We ran r²SCAN+D3(BJ) on Bi substituting for Pt (site 2 of 2) in ZrTa2Pt2Se10 [P3m1] (1 in 6) and found that its substitutional energy is 1.4 eV.